compound, space group, case, observed, theory, remark, result
hcp Fe, P63/mmc, "(0001) surface, 15.4 Å film", Fe (Im-3m): mean surface energy = 1.95 J/m² (in ultra high vacuum or helium), DFT-LDA, doubtful: it includes the strain energy of another functional's geometry, surface energy per unit area 3.56 J/m2
β-Si3N4 (0001), P63/m, 5.8 Å thin film, Si3N4 (amorphous): electron affinity = 2 eV, GGA-PBEsol, -, conduction band minimum below the vacuum level 3.92 eV
delafossite CuInO2 (11-20), -, 10.1 Å thin film, -, GGA-PBE, -, ionization energy 4.62 eV
Ni3PdGeSi3, Pm, -, -, DFT-LDA, doubtful: it includes the strain energy of another functional's geometry, formation energy -0.54 eV per atom
Al5PAs3Sb (010), Imm2, 8.2 Å thin film, -, HSEsol, -, calculated energy band gap 1.43 eV
TaNiAl2, I-4m2, -, -, GGA-PBE, doubtful: it includes the strain energy of another functional's geometry, formation energy -0.20 eV per atom
W2MoSi6, C2/m, -, -, GGA-PBE, -, D(E) averaged from about 0.2 eV below to about 0.2 eV above EF 0.090 states/eV per atom
LaGeSi, I-4m2, -, -, SevenNet-l3i5 (machine-learned potential), -, frequency of the lowest Γ-point optical mode (negative values denote imaginary frequencies) 56.07 cm⁻¹
SnSi5Ge6, Pm, "neutral native Ge interstitial (Ge_i), 24 atoms per supercell", -, LAK, -, calculated largest spacing between adjacent energy levels near the Fermi level 0.420 eV; calculated energy of the lowest unoccupied state relative to the highest occupied state 0.000 eV
Ni2SeS, P3m1, "B at the S position (BS), 1/9 substitution", -, MACE-MPA-0 (machine-learned potential), -, substitution energy E_sub 0.84 eV
MnIrB4 (110), Pmm2, 4.8 Å thin film, -, GGA-PBE, doubtful, D(E) averaged from about 0.2 eV below to about 0.2 eV above EF 0.456 states/eV per atom
L11 NiCu (10-10), R-3m, 5.0 Å thin film, -, GGA-PBEsol, -, D(E) averaged from about 0.2 eV below to about 0.2 eV above EF 1.122 states/eV per atom; largest on-site spin moment 0.636 Bohr magnetons
CrMo3C2N2 (11-20), P-6m2, 7.1 Å thin film, -, GGA-PBEsol, doubtful, D(E) averaged from about 0.2 eV below to about 0.2 eV above EF 0.590 states/eV per atom
vacancy-ordered double perovskite Rb2WCl6, Fm-3m, "(111) surface, 17.0 Å film", -, GGA-PBE, doubtful: it includes the strain energy of another functional's geometry, surface energy per unit area 0.10 J/m2
AuGa2, -, "thin (111)-oriented layer, around 14 Å in thickness", -, PW91, -, work function φ 4.22 eV
NbW2MoSe8, Pmm2, "neutral Se vacancy (VSe) (site 1 of 4), 24 atoms per supercell", -, PBE+D3(BJ), doubtful, D(E) averaged from about 0.4 eV below to about 0.4 eV above EF 0.331 states/eV per atom
ScVMnCo (110), P4mm, 4.1 Å thin film, -, GGA-PBE, doubtful, work function φ 3.56 eV
ZnAl2O4 spinel, -, "Li at the Zn position (LiZn), 1/4 substitution", -, PBE+D3, -, calculated largest spacing between adjacent energy levels near the Fermi level 4.729 eV; calculated energy of the lowest unoccupied state relative to the highest occupied state 0.000 eV
Na2AlInSi4O12, C2, "Li at the Na position (LiNa) (site 2 of 2), 1/4 substitution", -, r²SCAN, doubtful: it includes the strain energy of another functional's geometry, substitution energy E_sub -0.04 eV
AlIn4GaN6, Cm, -, -, GGA-PBEsol, -, conduction-band effective mass 0.08 mₑ
In6P4SbAs, C2, -, -, GFN1-xTB (tight binding), -, arithmetic mean of the Voigt and Reuss shear moduli 17.47 GPa; E_VRH 47.66 GPa; Γ-point frequency of the computational cell's topmost phonon branch 338.5 cm⁻¹
NaAgCl2, P4/mmm, -, -, PET-OMAD-S (machine-learned potential), without LO-TO splitting, maximum zone-center phonon frequency (no LO-TO splitting) 216 cm⁻¹
Sn2Ge2S5Se3, Cm, -, -, GGA-PBEsol, -, "energy of mixing ΔE_mix (reference states: Sn4S5Se3 and Ge4S5Se3, both in space group Cm) 11.23 meV/atom"
double perovskite Ba2CuWO6, -, -, -, vdW-DF-cx, doubtful: it relaxed to a cell whose proportions differ from the given one's by over 8%, formation energy -2.62 eV per atom